r2SCAN+rVV10//rev-vdW-DF2 predicts that the elementary step CH2C(C)CH2* + O* → CH2C(C)CH* + OH* on Mo(111) (remark: the same calculation in rev-vdW-DF2 missed its lab check) has an activation barrier from the separately adsorbed reactants of 0.94 eV.
rev-vdW-DF2 predicts that the reaction CH2CHCH2* + O* → CH2CCH2* + OH* on Ru(0001) (remark: this method missed its lab check) has an activation barrier from the separately adsorbed reactants of 1.52 eV.
RPBE//rev-vdW-DF2 gives the reaction Rh(acac)* + O* → Rh(CH3C(O)CHC(CH2)O)* + OH* on Rh(211) (acac: acetylacetonate) an activation barrier from the separately adsorbed reactants of 1.45 eV.
RPBE//rev-vdW-DF2 predicts that the reaction cyclo[CCCH2CH2CCH(O)CH2CH2]* + O* → cyclo[CCCH2CH2CH(O)CCHCH2]* + OH* on Ir(211) has an activation barrier from the separately adsorbed reactants of 1.75 eV.
optB88-vdW//rev-vdW-DF2 gives the reaction TiCpCl3* + AlI2* → TiCpCl2* + AlClI2* on Al-terminated Al3Ti(110) (remark: the same calculation in rev-vdW-DF2 missed its lab check; the program warned about an electronic state; the path may rise further; only an estimate, as no saddle converged) an activation barrier from the separately adsorbed reactants of 0.11 eV.
r2SCAN+rVV10//rev-vdW-DF2 predicts that the reaction WOF4* + Si* → WOF3* + SiF* on W(110) (remark: the same calculation in rev-vdW-DF2 missed its lab check) has an activation barrier from the separately adsorbed reactants of 0.50 eV.
rev-vdW-DF2 predicts that the reaction SiH4* + F* → SiH3* + HF* on Mo/Si-terminated tetragonal MoSi2(110) (remark: this method missed its lab check) has an activation barrier from the separately adsorbed reactants of 1.11 eV.
RPBE//rev-vdW-DF2 gives RuCl4* + H* → RuCl3* + HCl* on Al-terminated RuAl(100) (remark: only an estimate, as no saddle converged) an activation barrier from the separately adsorbed reactants of 2.56 eV.